Simulation summary

When CdGePAs (Cc) is calculated with r2SCAN, the V/N is 23.8 Å³/atom.

When VHf$_2$S$_4$Te$_2$ (C2/m, No. 12) is calculated with rev-vdW-DF2, the heat of formation is -1.14 eV/atom.

We ran vdW-DF2 on the (110) face of WRhPt intermetallic (I4mm, No. 107) (3.9 Å thick film) (remark: doubtful) and found that its electronic density of states near the Fermi level (within about 0.2 eV) is 0.951 states/eV per atom.

We ran r2SCAN on the (001) surface of Ti3B3N (Cmcm) (6.0 Å film) and found that its work function is 3.86 eV.

We ran SOGGA on Ta substituting for Mo in V2MoSe6 (P-1) (1 in 4) (remark: doubtful: it includes the strain energy of another functional's geometry) and found that its energy of substitution is -0.47 eV.

We ran r2SCAN on the (100) surface of BaAl2Sn2 (P4/nmm) (7.6 Å film) and found that its E$_{surf}$ is 0.47 J m-2.

We ran HSE06 on a neutral v$_\text{I}$ center (site 2 of 2) in GaI$_2$ (gallium iodide) (C2, No. 5) (48-atom supercell) and found that its calculated width of the largest electronic gap close to E$_F$ is 1.422 eV, its calculated E$_{gap}$ (HOMO-LUMO) is 1.422 eV, its total spin moment per cell is 1 μ_B and its maximum atom-resolved spin moment is 0.299 μ_B.

We ran MS-B86bl on the (10$\bar{1}$0) face of RhAl$_6$Ge$_2$ (rhodium aluminum germanide) (P$\bar{6}$2m, No. 189) (11.6 Å thick film) (remark: doubtful: it includes the strain energy of another functional's geometry) and found that its E$_{surf}$ is 0.83 J m-2.